First-principles data

Formula & System & Method & Remark & Gallium-71 quadrupolar coupling C_Q [MHz] \\
\hline
amorphous ternary oxide containing indium and gallium in a mole ratio of 1 to 5 & Ga atom (bonded to 5 O at 1.85 to 2.27 Å), quenched structure 6, no defects & r2SCAN with semicore states & such values missed their lab check; a learned potential made the glass & -14.8 \\